Computed values

Task: estimate the r2SCAN+rVV10 result for monoclinic Tl3Sr2USe6 (C2/m, no. 12).
Answer: mean Bader charge (Tl) 0.56 e, mean Bader charge (Sr) 1.50 e, mean Bader charge (U) 1.99 e and mean Bader charge (Se) -1.11 e

Task: estimate the r2SCAN+rVV10 result for Cs$_2$Cu$_2$ThSe$_4$ (C2/m).
Answer: mean Bader charge (Cs) 0.77 e, mean Bader charge (Cu) 0.35 e, mean Bader charge (Th) 2.19 e and mean Bader charge (Se) -1.11 e

Task: estimate the DFT-r2SCAN result for Sc$_8$Ge$_3$PTe$_4$ (R$\bar{3}$m).
Answer: mean Bader charge (Sc) 1.61 e, mean Bader charge (Ge) -1.93 e, mean Bader charge (P) -1.88 e and mean Bader charge (Te) -1.31 e

Task: estimate the DFT-r2SCAN result for La$_6$Mg$_5$Ga (Cmmm).
Answer: mean Bader charge (La) 0.74 e, mean Bader charge (Mg) -0.55 e and mean Bader charge (Ga) -1.72 e